DFT results

Within PET-OMat-S+D3(BJ) (machine-learned potential), monoclinic GaAlS₂Se [Cm] (remark: without LO-TO splitting) is found to have a highest optical phonon frequency at Γ of 492 cm^-1.
A Sn-for-As substitution (site 3 of 4) in trigonal InAl₂As₂Sb [P3m1] (1 of 12 replaced) was studied in HSE (remark: doubtful: it includes the strain energy of another functional's geometry), where its substitution energy E_sub equals 1.9 eV.
A neutral Pd-on-In antisite defect (14-fold site) in monoclinic CaPd₆In₆ [C2/m] (26-site supercell) was studied in WC, where its DOS within ~0.4 eV of E_F equals 0.461 states/eV per atom.
Within HSE, the (1 1 0) surface plane of tetragonal Y₅Ag [P4/mmm] (t_film = 5.0 Å) is found to have a calculated band gap of 0.0 eV.
The (1 1 0) surface plane of tetragonal Ti₂NiAu [P4mm] (t_film = 11.1 Å) was studied in r²SCAN, where its average nearest-neighbour interatomic distance equals 2.534 angstrom, its film thickness t from the outermost nuclear positions equals 9.107 angstrom and its separation of the closest pair of atoms equals 2.321 angstrom.
trigonal RbLiTeCl₆ [P312] was studied in r²SCAN+SOC, where its CBM effective mass equals 2.15 mₑ.
Within DFT-LDA, a two-dimensional (2D) nanosheet of monoclinic Zr₂SSeTe₂ [Pm] (1L) (remark: doubtful) is found to have a work function of 5.1 eV.
The (0 0 1) surface plane of rock-salt neptunium monosulfide (t_film = 10.8 Å) was studied in PBEsol+D4, where its DOS within ~0.2 eV of E_F equals 3.376 states/eV per atom, its spin polarization ratio near the Fermi energy equals 82.72 % and its highest spin magnetic moment among all atomic sites equals 3.412 μ_B.
Within r²SCAN, the (1 1 0) surface plane of tetragonal Mg₄MnPd₅ [P4/mmm] (t_film = 8.5 Å) (remark: not the ground state) is found to have a magnetization M of 0.5 Bohr magnetons per atom.
Within TM, a thin film exposing the (010) face of Pt₂B (roughly 8 Å in thickness, outermost Pt sites occupied by Au) is found to have a DOS within ~0.2 eV of E_F of 0.331 states/eV per atom.
The (1 0 0) surface plane of tetragonal Cu₃In [I4/mmm] (t_film = 9.5 Å) was studied in BEEF-vdW, where its calculated band gap equals 0.0 eV.
Within HSE, a Zr-for-Ca substitution in rhombohedral CaAu₂Al [R3̄m] (1 of 8 replaced) is found to have a DOS within ~0.4 eV of E_F of 0.360 states/eV per atom.
Within r²SCAN+D3(BJ)-ATM, a Bi-for-Si substitution in X1-lanthanum oxyorthosilicate (1 of 4 replaced) is found to have a substitution energy E_sub of 8.4 eV.
Within r²SCAN, the (112̄0) surface plane of trigonal TaSi₂C₃ [P3m1] (t_film = 7.0 Å) is found to have an average nearest-neighbour interatomic distance of 1.794 angstrom, a film thickness t from the outermost nuclear positions of 5.895 angstrom and a separation of the closest pair of atoms of 1.379 angstrom.
Mg substituting for In in Ca5In [P4/mmm] (1 in 4) was studied in r²SCAN, where its DOS within ~0.4 eV of E_F equals 0.900 states/eV per atom.
Within DFT-LDA, the (1 0 0) surface plane of tetragonal Mg₂AgGaS₄ [I4̄2m] (t_film = 11.4 Å) is found to have a calculated band gap of 1.4 eV.